Calculated properties

When a disordered solid solution of NixPt1−xSi (x = 0.25) (Pnma, no. 62) is calculated with r2SCAN, the energy of formation is -0.6 eV per atom.
We ran r2SCAN on a disordered solid solution of Zn(TaxSb1−x)2O6 (x = 0.75) (P4_2/mnm, no. 136) and found that its energy of formation is -2.5 eV per atom.